DFT results

Task: estimate the r²SCAN result for Ti2AlCa3Si3O14F [P-1].
Answer: n-type DOS effective mass 3.8 m_e, effective conduction band density of states (300 K) 1.8e+20 per cm³, energy of the next conduction band above the lowest one 0.01 eV, mh* 8.0 m_e, m*_DOS,h 8.1 m_e and hole effective density of states (Nv) at 300 K 5.8e+20 per cm³

Q: What does r²SCAN give for SnAuYS3 [Cmcm]?
A: The n-type DOS effective mass is 1.9 m_e, the effective conduction band density of states (300 K) is 6.4e+19 per cm³, the energy of the next conduction band above the lowest one is 0.00 eV, the mh* is 0.40 m_e, the m*_DOS,h is 0.55 m_e and the hole effective density of states (Nv) at 300 K is 1e+19 per cm³.

Q: What does r²SCAN give for Na2Sr7Al6F34 [C2/m]?
A: The n-type DOS effective mass is 0.54 m_e, the effective conduction band density of states (300 K) is 1e+19 per cm³, the energy of the next conduction band above the lowest one is 1.41 eV, the mh* is 26 m_e, the m*_DOS,h is 16 m_e and the hole effective density of states (Nv) at 300 K is 1.7e+21 per cm³.

Task: estimate the r²SCAN result for MoCdRa2O6 [Fm-3m].
Answer: n-type DOS effective mass 3.8 m_e, effective conduction band density of states (300 K) 1.9e+20 per cm³, energy of the next conduction band above the lowest one 0.49 eV, mh* 0.96 m_e, m*_DOS,h 8.6 m_e and hole effective density of states (Nv) at 300 K 6.3e+20 per cm³